Computed values

Ti5Ge3 [P6_3/mcm] was studied in HSE06, where its m_spin(Ti) equals 0.29 μ_B.
Within optB88-vdW, TiAu2 [I4/mmm] is found to have a m_spin(Ti) of 0.48 μ_B.
corundum-type titanium(III) oxide [R-3c] was studied in r2SCAN+D3, where its m_spin(Ti) equals 0.00 μ_B.
TiBr2 (titanium dibromide) [P-3m1] was studied in r2SCAN+D4, where its m_spin(Ti) equals 1.52 μ_B.
spinel LiTi2O4 [Fd-3m] was studied in r2SCAN+D4, where its m_spin(Ti) equals 0.20 μ_B.
A15 Ti3Ir [Pm-3n] was studied in revTPSS, where its m_spin(Ti) equals 0.00 μ_B.
Within rev-vdW-DF2, B2 TiCo is found to have a m_spin(Ti) of 0.00 μ_B and a m_spin(Co) of 0.83 μ_B.
Mn5Si3-type pentatitanium trisilicide was studied in vdW-DF-cx, where its m_spin(Ti) equals 0.00 μ_B.
Ti4O7 (tetratitanium heptoxide) [P-1] was studied in r2SCAN+rVV10, where its m_spin(Ti) equals 0.36 μ_B.
Within HSE06, C14 TiMn2 is found to have a m_spin(Ti) of 1.09 μ_B and a m_spin(Mn) of 4.00 μ_B.
B19 TiPt [Pmma] was studied in r²SCAN, where its m_spin(Ti) equals 0.35 μ_B.
Within B3LYP, B2 nitinol is found to have a m_spin(Ti) of 0.77 μ_B and a m_spin(Ni) of 1.07 μ_B.